Simulation summary

r2SCAN+rVV10 gives CHF3 on chlorinated monoclinic HfO2(-111) with 2.3 terminal and 6.9 bridging Cl per nm² (molecular adsorption, coverage 0.76 nm⁻²) a minimum nonbonded H(ads)···Cl(surf) distance of 2.87 angstrom, a largest adsorption-induced change in C-F bond length of 0.009 angstrom and a largest adsorption-induced change in C-H bond length of -0.002 angstrom.